cubic Tl2SCl6 (No. 225) (on the lattice of Cs2SCl6) was studied in AK13, where its computed band gap equals 2.74 eV. Sr3Sc2O7 (I4/mmm) (on the lattice of Ba3Sc2O7) was studied in HSE, where its computed band gap equals 0.00 eV.